PBE+D3(BJ) run on tetragonal VWN2Se2 [No. 123], +3% (001) biaxial strain finished: (001) out-of-plane strain = -1.282 %
GGA-PBEsol run on rutile GeO2, -1% (001) biaxial strain finished: (001) out-of-plane strain = 0.642 %
GGA-PBEsol run on tetragonal BaSrIrO4 (barium strontium iridium oxide) [No. 107], -2% (001) biaxial strain finished: (001) out-of-plane strain = 1.154 %
GGA-PBEsol run on Ba2LiScO4 [P4/mmm], -1% biaxial strain in the (001) plane finished: (001) out-of-plane strain = 0.493 %
GGA-PBEsol run on Zr2GeSiS2 [P-4m2], +1.6% biaxial strain in the (001) plane finished: (001) out-of-plane strain = -0.841 %
r²SCAN run on tetragonal TiMoN (titanium molybdenum nitride) [No. 119], -1.6% (001) biaxial strain finished: (001) out-of-plane strain = 1.622 %
r²SCAN run on CaNb2O6 [P42/mnm], -2.4% biaxial strain in the (001) plane finished: (001) out-of-plane strain = 1.604 %
GGA-PBEsol run on tetragonal Fe5B2P [No. 140], +3% (001) biaxial strain finished: (001) out-of-plane strain = -3.356 %
r²SCAN run on tetragonal ordered Hf0.5Zr0.5O2 [No. 88], +2% (001) biaxial strain finished: (001) out-of-plane strain = -0.750 %
GGA-PBE run on tetragonal intermetallic Au2CuIn [No. 123], +2% (001) biaxial strain finished: (001) out-of-plane strain = -3.046 %
GGA-PBEsol run on orthorhombic intermetallic Au3Cu4 [No. 44], +2% (001) biaxial strain (remark: doubtful) finished: (001) out-of-plane strain = -2.732 %
GGA-PBEsol run on rutile SnO2 [No. 136], -0.8% (001) biaxial strain finished: (001) out-of-plane strain = 0.590 %